Computed values

Task: estimate the PBEsol result for the band of the symmetric C-H stretch of CH3 bonded to N (mixed with the C-H stretch of CH3 bonded to N; 2 modes per cell) at the reacting site after the step N-H* + Mo(NtBu)2(NMe2)2 → N-Mo(NtBu)2(NMe2)* + HNMe2 on β-Si3N4(0001) with 6.0 NH2 and 6.0 NH per nm² (1.5 nm² cell) (remark: not checked against measurements; the product may have lower forms; rough, from few k-points).
Answer: infrared intensity (per cell, summed over both in-plane directions) 200 km/mol

Q: What does HSE06 give for Ni/arsenene (adatom on a free-standing β-phase monolayer) (remark: not checked against measurements)?
A: The binding energy of the free neutral atom to the sheet (positive if bound) is 2.14 eV.

Q: What does r2SCAN give for the C interstitial in α-NbO2 (remark: this charge state isn't settled)?
A: The distance from the C atom to its nearest neighbour, O (charge +6) is 1.46 Å, the distance from the C atom to its nearest neighbour, O (charge +4) is 1.47 Å, the distance from the C atom to its nearest neighbour, O (charge +2) is 1.45 Å and the distance from the C atom to its nearest neighbour, Nb (charge 0) is 2.11 Å.

Task: estimate the RPBE//rev-vdW-DF2 result for EtCp adsorbed on Rh(100) (remark: the same calculation in rev-vdW-DF2 missed its lab check).
Answer: formation energy (against CH4(g) and H2(g)) 6.72 eV